Within r2SCAN+rVV10, the reaction O-H* + APTES → O-Si(OEt)2(C3H8N)* + EtOH (APTES = (3-aminopropyl)triethoxysilane) on amorphous SiO2 surface bearing 4.1 OH groups per nm² (1.45 nm² cell) (remark: one patch of a glass that a learned potential made; the slab has a lower form) is found to have a dTS(H–O) of the bond formed in the reaction of 1.02 Å, a dTS(Si–O) of the bond formed in the reaction of 2.31 Å, a dTS(O–H) of the bond cleaved in the reaction of 1.51 Å, a dTS(Si–O) of the bond cleaved in the reaction of 1.92 Å and a lower bound on ν_imag of the transition state of 117 cm^-1.
The reaction C3H9OSi* + H* → C3H10OSi at a full inhibitor layer of hexamethyldisilazane (bound by SiMe3(NHSiMe3) + H* → SiC3H9* + SiC3H11N; 2.7 per nm²) on amorphous Al2O3 with 7.2 OH per nm² (1.11 nm² cell) was studied in r2SCAN+rVV10 (remark: one patch of a glass that a learned potential made; the slab has a lower form), where its dTS(H–O) of the bond formed in the reaction equals 1.15 Å, its dTS(O–H) of the bond cleaved in the reaction equals 1.28 Å, its dTS(O–Al) of the bond cleaved in the reaction equals 1.91 Å, its lower bound on ν_imag of the transition state equals 826 cm^-1 and its ΔE_ZPE‡ equals -0.12 eV.